Simulation summary

transition-state theory on r2SCAN+rVV10 predicts that the reaction Mo(PhEt)2 → Mo(PhEt)* + PhEt* (Mo(PhEt)2 = bis(ethylbenzene)molybdenum) at a full inhibitor layer of acetylacetone (enol) (bound by Hacac → C5H7O2* + ½ H2; 3.4 per nm²), less one molecule per cell, on clean TiN(100) surface (supercell area 1.78 nm², p_gas = 10 Pa) (remark: not checked against measurements; from a constrained structure, not a true saddle; its electronic state is in doubt; with estimated vibrations) has a log10 A (s⁻¹), reaction from the adsorbed state, 250 °C of 12.8 and a log10 of the surface reaction rate constant relative to the adsorbed state, k in s⁻¹, T = 250 °C of -38.4.
r2SCAN ΔSCF on r2SCAN+rVV10 geometries predicts that a surface Hf atom (bonded to 6 O, and to N of the adsorbate; 1.8 Å below the adsorbate-free surface's top heavy atom) beside the adsorbed product of the step O-Hf(NEtMe)3* → O-HfH(NEtMe)2* + MeN=CHMe (earlier: Hf(NEtMe)4 binds at O-H and loses NEtMe as HNEtMe) on OH-terminated m-HfO2(-111) (terminal OH: 2.3 nm⁻², bridging OH: 2.3 nm⁻²) (adsorption density 0.76 nm⁻²) (remark: its lab check passed, but had no case like this; its calibration, in a metal, may not carry over; the product may have lower forms; less sure for a transition metal in a compound) has a binding energy Eb of the hafnium 4f7/2 level with respect to the vacuum level of the surface without adsorbates (calibrated to one measured line) of 21.36 eV.
r2SCAN gives Sn at the Σ5 (001) twist grain boundary in bcc Mo (one solute atom per 0.99 nm²) (remark: only its sign was checked against measurements) a free-surface minus interface segregation energy per solute atom (Rice-Wang, negative = embrittling), with the solute at its as-cleaved surface site of -1.44 eV and a ΔW_sep (solute at its as-cleaved surface site) of -0.23 J m-2.
PBE0-D3(BJ)//ωB97X-D3(BJ) predicts that the gas-phase ion-pair formation e⁻ + GaMe(NiPr2) → GaMe⁺ + NiPr2⁻ + e⁻ (remark: not checked against measurements) has a thermodynamic threshold energy at 0 K of 8.56 eV.